Simulation summary

[r²SCAN] amorphous indium-gallium oxide (3:1 In:Ga), O atom (bonded to 3 In and 1 Ga at 2.02 to 2.36 Å), undefected host, quenched structure no. 1 (remark: such values missed their lab check; a learned potential made the glass): ¹⁷O quadrupole coupling C_Q (eQV_zz/h) = -2.52 MHz, electric-field-gradient (EFG) asymmetry η = 0.03
[r2SCAN+rVV10] monoclinic (P21/c) HfO2 where Y occupies 6.25% of the cation sites and F occupies 3.12% of the anion sites, 0 GPa, Hf30Y2O62F2 quasirandom supercell, single configuration (remark: not checked against measurements): bulk modulus (Voigt–Reuss–Hill average) = 191 GPa, arithmetic mean of the Voigt and Reuss shear moduli = 99 GPa